Simulation summary

[PBEsol] NiFe in P-6m2, (11-20) surface, 3.7 Å film: magnetic moment = 1.81 μB/atom
[PBEsol] GeSi3 in P1, No. 1, neutral Si-site vacancy (site 2 of 9), 24-atom simulation cell: mean outward relaxation of the nearest neighbours around the defect = -0.191 Å, largest displacement magnitude among host-lattice atoms = 0.541 Å
[PBE] SiO2(010) slab in Cc, No. 9, 13.2 Å thick film: specific surface energy = 1.77 J m-2; vs experimental value: SiO2 (amorphous): mean surface energy = 0.259 J/m² (296 K, surface in air, HF solution calorimetry)
[PBE] Mg2PBr(11-20) slab in R3m, No. 160, 4.2 Å thick film: ionization potential (IP) = 5.32 eV
[LDA] CrVP2(010) slab in Imm2, No. 44, 9.4 Å thick film (remark: doubtful): density of states N(E) averaged over approximately E_F ± 0.2 eV = 0.781 states/eV per atom
[PBE] Na2La2Sb2O(100) slab in Imm2, No. 44, 4.7 Å thick film: specific surface energy = 0.44 J m-2
[PBE] Mg2PCl in P3m1, (11-20) surface, 9.9 Å film: electron affinity = 3.55 eV
[HSE06] cubic BAs in F-43m, neutral As vacancy, 54-atom cell: calculated electronic gap between occupied and empty levels = 0.000 eV, largest on-site spin moment = 0.097 μ_B
[SCAN] SiGe(010) slab in Ama2, No. 40, 11.1 Å layer with hydrogen surface passivation (remark: doubtful: it includes the strain energy of another functional's geometry): E_surf with the bulk solid and H2 molecules as reference states = 0.550 J m-2
[PBE] PdTe2(001) slab in Pa-3, No. 205, 6.6 Å thick film: ionization potential (IP) = 4.84 eV
[AM05] Sr2RuHfO6 in I4/m, No. 87, substitutional F impurity at the O site (4-fold site), doped with 16.7% fluorine (remark: doubtful: the average over energy may be far from the value at the Fermi level itself, and can even change the other way): density of states N(E) averaged over approximately E_F ± 0.4 eV = 0.339 states/eV per atom, spin polarization around the Fermi energy = -52.85 %
[r2SCAN+D3(BJ)] PbZrBr6 in P312, No. 149, atomically thin sheet, 2-layer: electron affinity = 4.22 eV